Calculated properties

At the PBEsol level, C on the N site (site 3 of 8) in InGa4Al3N8 (Pm) (1/16 substitution) shows a substitution energy of 3.91 eV.
At the r²SCAN+D3(BJ)-ATM level, Ru on the Ir site in CaIrO4 (P21/c) (1/4 substitution) (remark: doubtful: it includes the strain energy of another functional's geometry) shows a substitution energy of -0.72 eV.
At the PET-MAD-S 1.6 (machine-learned potential) level, Ga on the Pb site (next to 1 S and 5 Te) in Pb6STe5 (P-1) (1/12 substitution) shows a substitution energy of 0.67 eV.
At the WC level, Cl substituting for S (next to 4 Cd) in MgCd4S2Se3 (Cm) (1 in 6) (remark: doubtful: it includes the strain energy of another functional's geometry) shows a substitution energy of 0.45 eV.
According to optB88-vdW, Lu on the Sn site in Ni3Sn (P63/mmc) (1/6 substitution) has a substitution energy of -1.37 eV.
At the MACE-MPA-0 (machine-learned potential) level, Ru on the Sn site in Ruddlesden-Popper Ba2SnO4 (1/5 substitution) shows a substitution energy of 2.50 eV.
At the HSE06 level, P on the Se site (site 3 of 4) in TiMo3Se8 (Pmm2) (1/16 substitution) (remark: doubtful: it includes the strain energy of another functional's geometry) shows a substitution energy of 1.47 eV.
At the AM05 level, Cd on the Ag site (3-fold site) in Ag4TeO4S (P213) (1/16 substitution) (remark: doubtful: it includes the strain energy of another functional's geometry) shows a substitution energy of -0.45 eV.
At the PET-OMat-S (machine-learned potential) level, Ga on the Co site in ScMnCo2C (P2/m) (1/12 substitution) shows a substitution energy of 1.27 eV.
According to r²SCAN+D3(BJ), Ge on the C site in CuC2N3 (Cmcm) (1/12 substitution) has a substitution energy of 1.85 eV.
At the HSE06 level, As on the Se site (next to 3 Ba, 2 Ca and 1 Sr) in Ba2SrCaSe4 (P2/m) (1/24 substitution) shows a substitution energy of 3.02 eV.
According to LDA, Sn on the Si site in orthorhombic MgSiN2 (1/8 substitution) (remark: doubtful: it includes the strain energy of another functional's geometry) has a substitution energy of 4.09 eV.
At the HSE06 level, Co on the Fe site in Fe2TiO5 (C2/c) (1/8 substitution) shows a substitution energy of 1.32 eV.
At the r2SCAN level, Sr substituting for La (site 1 of 3) in La5Y3S8 (R-3m) (1 in 10) shows a substitution energy of 0.20 eV.
At the LDA level, Si substituting for Al (12-fold site) in Ti6Ni7Al16 (Fm-3m) (1 in 16) (remark: doubtful: it includes the strain energy of another functional's geometry) shows a substitution energy of -0.55 eV.
At the PET-OMat-S (machine-learned potential) level, Sn on the P site (site 1 of 4) in Ga2PAs (Pm) (1/8 substitution) shows a substitution energy of 1.74 eV.
At the PBEsol level, Si substituting for In in HfFeRhIn (F-43m) (1 in 8) shows a substitution energy of -0.85 eV.
At the PBEsol level, Se on the Sb site (site 1 of 5) in InGa5AsSb5 (P3m1) (1/20 substitution) (remark: doubtful) shows a substitution energy of -0.25 eV.
According to SevenNet-0+D3(BJ) (machine-learned potential), Si on the In site (next to 1 In and 3 Se) in In2GaSe3 (C2/m) (1/12 substitution) has a substitution energy of 0.27 eV.
According to r²SCAN+SOC, Ru on the In site in wurtzite InP (1/24 substitution) (remark: doubtful: it includes the strain energy of another functional's geometry) has a substitution energy of 1.91 eV.
According to HSE06, Hf substituting for Zr in Zr2AgS4 (I41/amd) (1 in 8) has a substitution energy of 0.10 eV.
At the r²SCAN+SOC level, Lu on the Y site in MgYAg6 (C2/m) (1/4 substitution) (remark: doubtful: it includes the strain energy of another functional's geometry) shows a substitution energy of 0.00 eV.
At the r²SCAN+SOC level, Mo on the Zr site (13-fold site) in Co2Zr3Si4 (C2/m) (1/9 substitution) shows a substitution energy of 1.62 eV.
At the MACE-MPA-0 (machine-learned potential) level, Zn on the Ni site in rhombohedral Ni3C (1/24 substitution) shows a substitution energy of 0.41 eV.
According to PET-OMat-S (machine-learned potential), Zn on the Ag site (site 4 of 4) in Ag4HgGe2S7 (Cc) (1/8 substitution) has a substitution energy of -0.61 eV.
At the r2SCAN level, Zn on the Cu site in TaCuAl6 (P4/mmm) (1/4 substitution) shows a substitution energy of 0.42 eV.
According to HSE06, Se on the P site in Mo5B2P (Fmmm) (1/4 substitution) has a substitution energy of 2.40 eV.
At the HSE06 level, H substituting for O (site 1 of 4) in Zn2Si3O8 (C2/m) (1 in 24) shows a substitution energy of 6.13 eV.
At the SCAN+rVV10 level, P on the N site (site 2 of 2) in Hf4InN3 (P63/mmc) (1/18 substitution) (remark: doubtful: it includes the strain energy of another functional's geometry) shows a substitution energy of 3.00 eV.
According to WC, Bi on the Pd site (9-fold site) in Pd3S (Cmcm) (1/24 substitution) (remark: doubtful: it includes the strain energy of another functional's geometry) has a substitution energy of 0.84 eV.
At the HSE06 level, Se on the O site (5-fold site) in Sr3SiO5 (P4/ncc) (1/20 substitution) shows a substitution energy of 2.79 eV.
At the SOGGA level, Sn on the Sb site (5-fold site) in La2PtNi4Sb3 (C222) (1/9 substitution) (remark: doubtful: it includes the strain energy of another functional's geometry) shows a substitution energy of 0.46 eV.